First-principles data

When BaLaZn2Ge2 (space group P-3m1) is calculated with r2SCAN, the intrinsic resistivity at 300 K is 113.1 uOhm cm.
When Ir2CuAl6 (space group P-3m1) is calculated with PBEsol, the intrinsic resistivity at 300 K is 13.6 uOhm cm.
We ran PBEsol on LaAgInGa2 (space group Imm2) and found that its intrinsic resistivity at 300 K is 25.5 uOhm cm.
We ran r2SCAN on V4GaGe (space group P4/mmm) and found that its intrinsic resistivity at 300 K is 35.4 uOhm cm.
We ran r2SCAN on Y2ScAg (space group P4mm) and found that its intrinsic resistivity at 300 K is 101.2 uOhm cm.
When EuGe2-type barium silicide (uniaxial strain ε = -0.8% along [11-20]) is calculated with r2SCAN, the intrinsic resistivity at 300 K is 32.1 uOhm cm.
We ran PBEsol on Zr6CdGa (space group Pm-3) and found that its intrinsic resistivity at 300 K is 28.5 uOhm cm.
When Ti4AuZnC2 (space group P-6m2) is calculated with r2SCAN, the intrinsic resistivity at 300 K is 53.5 uOhm cm.
We ran r2SCAN on SrCa2Au3 (space group P4/mmm) and found that its intrinsic resistivity at 300 K is 13.4 uOhm cm.
We ran PBEsol on SrAuZn (space group Imma) and found that its intrinsic resistivity at 300 K is 26.8 uOhm cm.
When Sr3InO (space group Pm-3m) (-1% (001) biaxial strain) is calculated with PBEsol, the intrinsic resistivity at 300 K is 88.7 uOhm cm.
When MoAlB4 (space group P6/mmm) is calculated with PBEsol, the intrinsic resistivity at 300 K is 23.7 uOhm cm.
We ran r2SCAN on TiNbGeC (space group P-3m1) and found that its intrinsic resistivity at 300 K is 21.2 uOhm cm.
When platinum diantimonide (PtSb2) (space group Fm-3m) is calculated with PBEsol, the intrinsic resistivity at 300 K is 14.3 uOhm cm.
When Y4ZnGa3 (space group P4/mmm) is calculated with r2SCAN, the intrinsic resistivity at 300 K is 30.0 uOhm cm.
When Ti6HfSiC4 (space group P-6m2) (on the lattice of Ti6AlSiC4) is calculated with r2SCAN, the intrinsic resistivity at 300 K is 33.6 uOhm cm.